Formula  Space group  Functional  Shortest Si–X distance (X in the first shell) [Å]  Largest Si–ligand distance in the first coordination shell [Å]
Si₃C  C2/m  DFT-PBEsol  1.978  2.549